DFT results

compound	symmetry	theory	result
triclinic C₁₆H₁₇BrN₂O₄	P1̄	r2SCAN+rVV10 shifted to the HSE06 gap	static refractive index n(0) 1.78; high-frequency dielectric constant 3.18; refractive index at 589 nm 1.86; static electronic birefringence 0.302; optical birefringence at 589 nm 0.420; Abbe coefficient 12
Zr8In2C3N3	P-3m1	DFT (r2SCAN)	EFG tensor eigenvalue V_zz for In -25.0 ×10²¹ V/m²; EFG asymmetry parameter η at the In site 0.00; magnitude of the In quadrupole coupling constant 467 MHz; position of the highest-frequency peak in the indium NQR spectrum 77.9 MHz
scheelite-type AgTcO4	I41/a	r2SCAN shifted to the HSE06 gap	ordinary index n_o at 589 nm (E ⊥ c) 2.62; refractive index along the c axis at 589 nm 2.50
trigonal Bi₂Sn₂S₅	P3̄m1	r2SCAN+rVV10 shifted to the HSE06 gap	theoretical blueshift of the absorption onset from the bandgap 0.13 eV; energy at which direct absorption first reaches 10 per micrometre 1.33 eV; α_dir(589 nm) 42 per μm; η_max of an ideal 0.5 μm thick solar cell (direct transitions only) 21.5 %
monoclinic Cs₂Sc₂PaS₆	C2/m	r2SCAN+rVV10	mean Bader basin volume V_Bader of Cs 36.4 Å^3; mean Bader basin volume V_Bader of Sc 10.3 Å^3; mean Bader basin volume V_Bader of Pa 19.9 Å^3; mean Bader basin volume V_Bader of S 31.7 Å^3
Ba2PdPt3Sb4	P-4m2	DFT (r2SCAN)	theoretical E_g (with SOC) 0.00 eV
monoclinic Sr₂AcPaN₄	P2/m	DFT (r2SCAN)	EFG tensor eigenvalue V_zz for Ac -50.1 ×10²¹ V/m²; EFG asymmetry parameter η at the Ac site 0.96; EFG tensor eigenvalue V_zz for Pa 34.6 ×10²¹ V/m²; EFG asymmetry parameter η at the Pa site 0.33
vacancy-ordered double perovskite Cs₂TiI₆	-	r2SCAN+rVV10	energy above hull (E_hull) 0.0 meV atom⁻¹; cohesive energy of the solid 3.02 eV atom⁻¹; density 4.79 g/cm^3; formation energy per atom including spin-orbit coupling -1.318 eV atom⁻¹
monoclinic MoP₂O₇	C2	r2SCAN+U	average spin moment m_s per Mo site including the moments it induces 2 μB
tetragonal CuAlGeS₄	I4̄	r2SCAN shifted to the HSE06 gap	static refractive index n(0) 2.41; high-frequency dielectric constant 5.81; refractive index at 589 nm 2.55; static electronic birefringence 0.010; optical birefringence at 589 nm 0.026; Abbe coefficient 13
orthorhombic Na₈As₂Po	Immm	r2SCAN+SOC	spin-orbit-induced spin splitting in the valence band 0.00 meV; valence-band spin-splitting coefficient α 0.00 eV Å; conduction-band spin splitting 0.00 meV; SOC-induced spin-splitting parameter α (conduction band) 0.00 eV Å
tetragonal Fe₄Al₃Ge	P4/mmm	DFT (r2SCAN)	density of states at the Fermi energy 0.63 per eV per atom